Computed values

compound & symmetry & measured & functional & result \\
\hline
Al$_2$C & R$\bar{3}$ & - & r2SCAN meta-GGA & crystal density 2.84 g/cm3; energy relative to the most stable decomposition products 53 meV per atom; cohesive energy (E$_{coh}$) 5.05 eV atom⁻¹; DOS at the Fermi level 0.09 per eV per atom \\
Tc$_4$Os$_3$Al & C2/m & - & r2SCAN meta-GGA & crystal density 14.65 g/cm3; energy relative to the most stable decomposition products 57 meV per atom \\
Zn$_3$WO$_5$ & P3 & - & r2SCAN meta-GGA & crystal density 7.05 g/cm3; energy relative to the most stable decomposition products 116 meV per atom; cohesive energy (E$_{coh}$) 4.64 eV atom⁻¹ \\
Ga$_2$Te & C2/m & - & r²SCAN+rVV10 & crystal density 5.48 g/cm3; energy relative to the most stable decomposition products 30 meV per atom; cohesive energy (E$_{coh}$) 3.10 eV atom⁻¹; DOS at the Fermi level 0.08 per eV per atom \\
GeSe & R-3m & GeSe (Pnma): cohesive energy 642 kJ/mol (heats of formation); GeSe (orthorhombic, Pnma): density 5.6 g/cm³ (298 K) & r²SCAN+rVV10 & crystal density 5.30 g/cm3; energy relative to the most stable decomposition products -15 meV per atom; cohesive energy (E$_{coh}$) 3.62 eV atom⁻¹ \\
GaZr2MoN5 & Pm & - & r2SCAN meta-GGA & crystal density 6.25 g/cm3; energy relative to the most stable decomposition products 137 meV per atom; cohesive energy (E$_{coh}$) 5.96 eV atom⁻¹; DOS at the Fermi level 0.01 per eV per atom \\
Cu3VO4 & I-42m & - & r²SCAN+U+rVV10 & crystal density 5.47 g/cm3 \\
AlRuO$_3$ & P$\bar{1}$ & - & r2SCAN meta-GGA & crystal density 6.09 g/cm3; energy relative to the most stable decomposition products 146 meV per atom; cohesive energy (E$_{coh}$) 5.73 eV atom⁻¹ \\
Rh$_2$RuTe$_6$ & Pnma & - & r²SCAN+rVV10 & crystal density 8.37 g/cm3; energy relative to the most stable decomposition products 21 meV per atom; cohesive energy (E$_{coh}$) 4.14 eV atom⁻¹; DOS at the Fermi level 0.32 per eV per atom \\
La3Sc2AlO9 & P21/c & - & r2SCAN meta-GGA & crystal density 6.00 g/cm3; energy relative to the most stable decomposition products 22 meV per atom; cohesive energy (E$_{coh}$) 7.00 eV atom⁻¹ \\
HfP2Se7 & C2/c & - & r²SCAN+rVV10 & crystal density 4.68 g/cm3; energy relative to the most stable decomposition products 26 meV per atom; cohesive energy (E$_{coh}$) 3.76 eV atom⁻¹ \\
InVO$_4$ & I4$_1$/amd & InVO4 (phase not stated): density 4.61 g/cm³ (crystalline phase) & r2SCAN meta-GGA & crystal density 5.20 g/cm3; energy relative to the most stable decomposition products 61 meV per atom; cohesive energy (E$_{coh}$) 5.29 eV atom⁻¹ \\
Sc$_2$Ir$_2$B & P4/mbm & - & r2SCAN meta-GGA & crystal density 10.81 g/cm3; energy relative to the most stable decomposition products 280 meV per atom; cohesive energy (E$_{coh}$) 6.44 eV atom⁻¹; DOS at the Fermi level 0.36 per eV per atom \\
Ti$_6$IrCu & C2/m & - & r2SCAN meta-GGA & crystal density 7.14 g/cm3; energy relative to the most stable decomposition products 45 meV per atom; cohesive energy (E$_{coh}$) 5.20 eV atom⁻¹; DOS at the Fermi level 0.88 per eV per atom \\
KNiC$_{13}$NF$_4$ & P1 & - & r²SCAN+rVV10 & crystal density 2.14 g/cm3; energy relative to the most stable decomposition products 166 meV per atom; cohesive energy (E$_{coh}$) 6.35 eV atom⁻¹ \\
Sc$_2$InN$_2$ & P$\bar{3}$m1 & - & r2SCAN meta-GGA & crystal density 4.30 g/cm3; energy relative to the most stable decomposition products 472 meV per atom; cohesive energy (E$_{coh}$) 5.28 eV atom⁻¹; DOS at the Fermi level 0.16 per eV per atom \\
ZnHfO3 & Pc & - & r2SCAN meta-GGA & crystal density 8.44 g/cm3; energy relative to the most stable decomposition products 31 meV per atom; cohesive energy (E$_{coh}$) 6.18 eV atom⁻¹ \\
Fe$_3$CoRh$_2$ & P$\bar{3}$m1 & - & r²SCAN+rVV10 & crystal density 9.43 g/cm3; energy relative to the most stable decomposition products 26 meV per atom; cohesive energy (E$_{coh}$) 5.43 eV atom⁻¹; DOS at the Fermi level 0.73 per eV per atom \\
Hf$_4$Ir$_3$Cu & Pm & - & r2SCAN meta-GGA & crystal density 15.92 g/cm3; energy relative to the most stable decomposition products 23 meV per atom; cohesive energy (E$_{coh}$) 7.17 eV atom⁻¹; DOS at the Fermi level 0.56 per eV per atom \\
ZrMnSi & P$\bar{6}$2m & - & r2SCAN meta-GGA & crystal density 5.92 g/cm3; energy relative to the most stable decomposition products 10 meV per atom; cohesive energy (E$_{coh}$) 5.29 eV atom⁻¹; DOS at the Fermi level 0.40 per eV per atom \\
NaLiCuOF$_2$ & P2$_1$/c & - & r2SCAN meta-GGA & crystal density 3.88 g/cm3; energy relative to the most stable decomposition products 59 meV per atom; cohesive energy (E$_{coh}$) 4.10 eV atom⁻¹ \\
ZnBe$_2$Si$_3$N$_6$ & Pm & - & r2SCAN meta-GGA & crystal density 3.88 g/cm3; energy relative to the most stable decomposition products 79 meV per atom; cohesive energy (E$_{coh}$) 5.49 eV atom⁻¹ \\
MgIrAs$_2$Se$_6$ & P2$_1$ & - & r²SCAN+rVV10 & crystal density 6.03 g/cm3; energy relative to the most stable decomposition products 80 meV per atom; cohesive energy (E$_{coh}$) 3.62 eV atom⁻¹ \\
AlTiGeF$_9$ & F23 & - & r2SCAN meta-GGA & crystal density 2.80 g/cm3; cohesive energy (E$_{coh}$) 4.97 eV atom⁻¹ \\